Computed values

## Tl3NpS3 (No. 11), 237Np Mössbauer effect
r²SCAN+rVV10 results
isomer shift against NpAl2 (Np): 18 mm/s

## Na3Mg2NpS6 (C2/m), 237Np Mössbauer spectrum
r2SCAN results
isomer shift against NpAl2 (Np): -21 mm/s

## SrFeNpO5 (No. 15), 237Np Mössbauer effect
r2SCAN results
isomer shift against NpAl2 (Np): -59 mm/s

## RaNpS3 (No. 62), 237Np Mössbauer effect
r²SCAN+rVV10 results
isomer shift against NpAl2 (Np): -5 mm/s

## RbNaNpCl6 (No. 163), 237Np Mössbauer effect
r2SCAN results
isomer shift against NpAl2 (Np): -5 mm/s

## Rb2Rh2NpS6 (No. 12), 237Np Mössbauer effect
r2SCAN results
isomer shift against NpAl2 (Np): -6 mm/s

## NpNiAsN (No. 129), 237Np Mössbauer effect
r2SCAN results
isomer shift against NpAl2 (Np): -7 mm/s

## Tl3Sc3NpSe8 (No. 166), 237Np Mössbauer effect
r²SCAN+rVV10 results
isomer shift against NpAl2 (Np): -2 mm/s

## AgPb2NpS5 (No. 36), 237Np Mössbauer effect
r²SCAN+rVV10 results
isomer shift against NpAl2 (Np): -16 mm/s

## Li2NpSnCl8 (No. 2), 237Np Mössbauer effect
r2SCAN results
isomer shift against NpAl2 (Np): -4 mm/s

## CsNpSe2 (No. 194), 237Np Mössbauer effect
r²SCAN+rVV10 results
isomer shift against NpAl2 (Np): 25 mm/s

## Rb2ScNpTe4 (P2/m), 237Np Mössbauer spectrum
r²SCAN+rVV10 results
isomer shift against NpAl2 (Np): 23 mm/s

## Cs2Np2PuTe6 (No. 12), 237Np Mössbauer effect
r²SCAN+rVV10 results
isomer shift against NpAl2 (Np): 18 mm/s

## Ba2LaNpS6 (No. 14), 237Np Mössbauer effect
r²SCAN+rVV10 results
isomer shift against NpAl2 (Np): -22 mm/s

## Pb2MnNpS5 (No. 36), 237Np Mössbauer effect
r2SCAN results
isomer shift against NpAl2 (Np): -3 mm/s

## KZn2NpCl8 (No. 148), 237Np Mössbauer effect
r2SCAN results
isomer shift against NpAl2 (Np): 31 mm/s

## HgNp(PO4)2 (No. 12), 237Np Mössbauer effect
r2SCAN results
isomer shift against NpAl2 (Np): -8 mm/s

## NaNpTiO6 (No. 163), 237Np Mössbauer effect
r2SCAN results
isomer shift against NpAl2 (Np): -79 mm/s
quadrupole coupling (Np): 70.84 mm/s
field gradient Vzz (Np): 36.2 ×10²¹ V/m²
field gradient's asymmetry (Np): 0.00

## KCuNpCl6 (No. 163), 237Np Mössbauer effect
r²SCAN+rVV10 results
isomer shift against NpAl2 (Np): -2 mm/s

## Cs3La2NpS6 (No. 12), 237Np Mössbauer effect
r²SCAN+rVV10 results
isomer shift against NpAl2 (Np): 24 mm/s

## K2Li2NpTe4 (No. 12), 237Np Mössbauer effect
r²SCAN+rVV10 results
isomer shift against NpAl2 (Np): 5 mm/s

## RbNp2Cl8 (No. 2), 237Np Mössbauer effect
r2SCAN results
isomer shift against NpAl2 (Np): 15 mm/s

## K4PaNp3S8 (No. 166), 237Np Mössbauer effect
r²SCAN+rVV10 results
isomer shift against NpAl2 (Np): 22 mm/s

## NpFe4P12 (No. 204), 237Np Mössbauer effect
r2SCAN results
isomer shift against NpAl2 (Np): 13 mm/s
quadrupole coupling (Np): 0.00 mm/s

## Fr2NpBr6 (No. 225), 237Np Mössbauer effect
r2SCAN results
isomer shift against NpAl2 (Np): -3 mm/s

## Cs3Sc2NpSe6 (No. 12), 237Np Mössbauer effect
r²SCAN+rVV10 results
isomer shift against NpAl2 (Np): 22 mm/s

## Rb3Np(PO4)2 (No. 164), 237Np Mössbauer effect
r2SCAN results
isomer shift against NpAl2 (Np): 34 mm/s

## U2NpZrN4 (P2/m), 237Np Mössbauer spectrum
r2SCAN results
isomer shift against NpAl2 (Np): -1 mm/s

## Co2NpCl8 (No. 15), 237Np Mössbauer effect
r²SCAN+rVV10 results
isomer shift against NpAl2 (Np): 0.00 mm/s

## NpOsSi (Pnma), 237Np Mössbauer spectrum
r2SCAN results
isomer shift against NpAl2 (Np): -10 mm/s

## LiTl3Np2Te6 (No. 12), 237Np Mössbauer effect
r²SCAN+rVV10 results
isomer shift against NpAl2 (Np): 4 mm/s

## NpBr3Cl (No. 51), 237Np Mössbauer effect
r²SCAN+rVV10 results
isomer shift against NpAl2 (Np): 0.00 mm/s